ordered BiSbSe0.5Te2.5 (Cm, no. 8) (shear strain of +1.5% between the [100] and [010] directions) was studied in HSE06@PBE, where its calculated band-gap energy equals 0.6 eV. ScPtCuAl (F-43m, no. 216) was studied in DFT-PBEsol, where its lowest zone-centre optic mode frequency (negative when imaginary) equals 87.62 1/cm. C4H4O2 (P2_1, no. 4) (at 0.5 GPa) was studied in DFT (LDA), where its calculated Eg^dir equals 3.431 eV. Within PET-MAD-S 1.6 (machine-learned potential), K2NiH4 (I4/mmm, no. 139) is found to have a V/N of 17 A^3/atom. Co2Ag3Al3 (P4/mmm, no. 123) (at 10 GPa) was studied in HSEsol, where its calculated band-gap energy equals 0.0 eV. HfSi3C4 (Amm2) (Pm order) was studied in hybrid DFT (HSE06), where its absorption edge at α = 10 μm⁻¹ equals 3.531 eV, its R(589 nm) equals 24.32 %, its n(589 nm) equals 2.946, its imaginary refractive index (589 nm) equals 0.000, its n(193 nm) equals 2.950 and its imaginary refractive index (193 nm) equals 1.695. CeAs5 (P2_1/m, no. 11) (at 4.5 GPa) was studied in HISS, where its calculated band-gap energy equals 0.0 eV. Within rVV10, C18H8N4Te2 (C2/m, no. 12) (-2% equibiaxial strain in (001)) is found to have an electronic density of states near the Fermi level (within about 0.4 eV) of 0.168 states/eV per atom, a strain energy of 1.412 meV/atom and an average of the two in-plane principal stresses (tension taken as positive) of -1.081 GPa.